Relaxed structures from a DFT study of the aqueous equilibrium [Sb(OH)6]⁻ + C2H5NO2 ⇌ [Sb(C2H4NO2)(OH)5]⁻ + H2O; ligand, in any protonation state: glycinate

They can include metastable forms and fragments. Learned potentials proposed many of the starting structures.

A dissolved species (2 C, 9 H, 1 N, 7 O and 1 Sb atoms, charge -1, singlet), relaxed in B3LYP-D4 in a continuum of water:
20
pbc="F F F"
Sb 1.089 -0.335 0.533
N -0.842 0.823 0.298
C -2.02 0.188 -0.327
C -1.878 -0.02 -1.84
O -2.794 -0.678 -2.39
O -0.888 0.501 -2.43
H -1.08 1.11 1.253
H -0.605 1.685 -0.207
H -2.902 0.827 -0.164
H -2.21 -0.776 0.161
O 2.827 -1.302 0.738
O 1.582 0.293 -1.296
O 0.357 -0.904 2.309
O 0.204 -1.995 -0.137
O 1.769 1.343 1.415
H 3.459 -0.742 1.219
H 0.738 0.436 -1.796
H 0.652 -0.29 3.001
H 0.303 -2.053 -1.101
H 2.237 1.889 0.761

A dissolved species (2 C, 9 H, 1 N, 7 O and 1 Sb atoms, charge -1, singlet), relaxed in B3LYP-D4 in a continuum of water:
20
pbc="F F F"
Sb 1.1 -0.362 0.349
N -0.642 1.035 0.146
C -1.94 0.523 -0.342
C -1.939 0.179 -1.837
O -0.94 0.522 -2.531
O -2.968 -0.396 -2.265
H -0.766 1.439 1.08
H -0.326 1.803 -0.458
H -2.711 1.292 -0.179
H -2.221 -0.362 0.242
O 2.651 -1.592 0.628
O 1.565 0.007 -1.546
O 0.388 -0.534 2.228
O -0.017 -1.906 -0.268
O 2.148 1.282 0.85
H 3.421 -1.087 0.936
H 0.724 0.217 -2.023
H 0.894 -1.21 2.708
H -0.563 -2.233 0.466
H 2.144 1.384 1.816

A dissolved species (2 C, 9 H, 1 N, 7 O and 1 Sb atoms, charge -1, singlet), relaxed in B3LYP-D4 in a continuum of water:
20
pbc="F F F"
Sb 0.661 -0.735 -0.746
N -1.168 0.199 0.196
C -1.069 1.526 0.838
C -0.313 1.505 2.173
O -0.007 0.385 2.673
O -0.085 2.626 2.689
H -1.534 -0.484 0.868
H -1.85 0.243 -0.569
H -2.084 1.905 1.039
H -0.582 2.225 0.148
O 0.098 0.222 -2.421
O 1.068 -1.521 1.037
O 2.258 -1.612 -1.569
O -0.586 -2.234 -1.247
O 1.75 0.87 -0.272
H -0.422 -0.37 -2.989
H 0.7 -0.911 1.725
H 1.992 -2.434 -2.014
H -0.544 -2.931 -0.572
H 1.718 1.527 -0.986

A dissolved species with 12 outer waters (2 C, 33 H, 1 N, 19 O and 1 Sb atoms, charge -1, singlet), relaxed in B3LYP-D4 in a continuum of water:
56
pbc="F F F"
Sb 0.906 -0.395 0.107
N -0.643 1.19 0.026
C -2.012 0.846 -0.404
C -2.127 0.432 -1.869
O -1.179 0.657 -2.658
O -3.232 -0.095 -2.204
H -0.71 1.601 0.974
H -0.27 1.953 -0.573
H -2.654 1.733 -0.267
H -2.409 0.053 0.237
O 2.332 -1.787 0.214
O 1.306 -0.066 -1.822
O 0.418 -0.611 2.071
O -0.425 -1.779 -0.419
O 2.176 1.102 0.577
H 3.224 -1.415 -0.004
H 0.477 0.247 -2.261
H 0.816 -1.448 2.411
H -1.14 -1.956 0.245
H 2.086 1.371 1.514
O -2.879 -1.957 -4.148
H -3.64 -2.555 -4.09
H -3.066 -1.24 -3.488
O 1.827 -2.977 2.599
H 2.193 -2.664 1.734
H 2.543 -2.847 3.239
O -4.595 -1.686 -0.501
H -5.275 -1.163 -0.051
H -4.131 -1.043 -1.101
O 3.769 0.788 -2.519
H 3.728 1.69 -2.142
H 2.852 0.452 -2.349
O -0.631 -3.075 -2.83
H -0.569 -2.578 -1.981
H -1.412 -2.697 -3.289
O 0.248 3.538 -1.491
H 1.225 3.494 -1.36
H -0.034 4.315 -0.986
O 2.934 3.068 -1.051
H 3.46 3.718 -0.563
H 2.688 2.363 -0.389
O -2.059 -0.27 3.033
H -1.126 -0.425 2.723
H -2.072 -0.545 3.962
O -2.549 -2.383 1.223
H -3.31 -2.147 0.641
H -2.526 -1.679 1.906
O -1.249 2.429 2.668
H -1.688 1.58 2.892
H -0.343 2.316 3.023
O 1.37 1.6 3.292
H 1.861 1.487 4.12
H 1.04 0.7 3.041
O 4.804 -0.811 -0.543
H 4.51 -0.193 -1.261
H 5.164 -0.234 0.148
